Simulation summary

With r²SCAN, we obtain for MgAg3Zn2 (space group P4/mmm) an EFG tensor eigenvalue Vzz for Mg of 0.06 ×10²¹ V/m², a η of the EFG at Mg of 0.00, a Mg NQCC (absolute value) of 0.270 MHz, a highest pure quadrupole resonance frequency of magnesium of 0.081 MHz, an EFG tensor eigenvalue Vzz for Zn of -0.17 ×10²¹ V/m² and a η of the EFG at Zn of 0.00. Calculations on Ta2Se2S (space group P2_1/m, No. 11) with r²SCAN (remark: metallic, and in good metals electrons carry most of the heat) yield a K/G of 1.59, a speed of longitudinal sound waves of 4.07 km/s, a transverse elastic wave velocity vt of 2.38 km/s, a Debye velocity of 2.64 km/s, a θ_Debye of 292 K and a minimum phonon thermal conductivity of 0.68 W/(m·K). Calculations on InHgF6 (space group P-1, No. 2) with r²SCAN yield a ΔE_hull of 77 meV atom⁻¹, a cohesive energy of 2.98 eV/atom, a density of 5.99 g/cm3 and a SOC-corrected formation energy of -1.966 eV/atom. With r²SCAN, we obtain for AgCu3 (space group C2/m, No. 12) a free-carrier plasma frequency of 8.13 eV, an RMS Fermi velocity of 10.8 ×10⁵ m/s, a product of resistivity and mean free path of 8.27 ×10⁻¹⁶ Ω m², a lowest plasma frequency ωp of 7.85 eV, a plasma frequency along the direction where it is highest of 8.40 eV and a ρ0λ along the best axis of 7.50 ×10⁻¹⁶ Ω m². With r²SCAN, we obtain for GdNbO4 (space group I41/a) (remark: elastically unstable) a density of 6.80 g/cm3. Calculations on Cu8MgSc3 (space group P3m1, No. 156) with r²SCAN yield an unscreened Drude plasma energy of 3.41 eV, a minimum unscreened plasma energy over polarizations of 2.96 eV, a lowest volume plasmon energy Ep of 12.35 eV, a LSPR quality factor −ε′/ε″ (λ = 633 nm) of 0.60, a solar energy absorption of an opaque layer of 34 % and a light transmittance τv of a 10 nm layer of 30 %. With r²SCAN, we obtain for Ag2Rb3CsSb2 (space group Pm, No. 6) a band gap Eg neglecting spin-orbit coupling (r2SCAN) of 1.42 eV. Calculations on ordered ScIn0.25Ga0.75 (space group Pmm2, No. 25) with r²SCAN yield a formation enthalpy of -0.60 eV/atom.